Calculated properties

triclinic In2Cd2Ag2TeSe5 (No. 1) was studied in mBEEF (remark: doubtful), where its hole effective mass mh* harmonically averaged over directions equals 0.169 m_0.
Within r2SCAN, rhombohedral TiAl2CaO6 (No. 146) (remark: doubtful) is found to have a hole effective mass mh* harmonically averaged over directions of 2.083 m_0.
Within r²SCAN+D3(BJ), rhombohedral Zn3Ca2SSe4 (No. 160) is found to have a hole effective mass mh* harmonically averaged over directions of 0.510 m_0.
Within r²SCAN+SOC, trigonal Al3Ga2TlAs6 (No. 156) is found to have a hole effective mass mh* harmonically averaged over directions of 0.135 m_0.
monoclinic Pt2ZrS6 (No. 12) was studied in HSE06+D3(BJ) (remark: doubtful), where its hole effective mass mh* harmonically averaged over directions equals 0.856 m_0.
rhombohedral Cs4STe (No. 166) was studied in TASK (remark: doubtful), where its hole effective mass mh* harmonically averaged over directions equals 3.118 m_0.
rhombohedral AlZnPTe (No. 160) was studied in r2SCAN, where its hole effective mass mh* harmonically averaged over directions equals 0.285 m_0.
triclinic AuSn2I7 (No. 2) was studied in SG4 (remark: doubtful), where its hole effective mass mh* harmonically averaged over directions equals 0.434 m_0.
Within r²SCAN+rVV10, monoclinic PtHfS3Se (No. 8) (remark: doubtful) is found to have a hole effective mass mh* harmonically averaged over directions of 0.469 m_0.
Within LDA, monoclinic Pt2HfS2Se4 (No. 12) (remark: doubtful: the gap is so narrow that the bands may be inverted) is found to have a hole effective mass mh* harmonically averaged over directions of 0.383 m_0.
Within PBEsol, orthorhombic TlKSeS (No. 46) is found to have a hole effective mass mh* harmonically averaged over directions of 0.918 m_0, a polycrystalline shear modulus in the Voigt-Reuss-Hill approximation of 12.37 GPa, a Young's modulus E in the Hill approximation of 31.37 GPa, a largest normal-mode wavenumber at the simulation cell's Brillouin-zone center of 268.3 cm-1, a formation energy referenced to the I4/mcm phases of KTlSe2 and KTlS2 of 5.222 meV/atom and a VRH Poisson's ratio of 0.268.
monoclinic Ge2SSe3 (No. 8) was studied in MVS, where its hole effective mass mh* harmonically averaged over directions equals 1.606 m_0.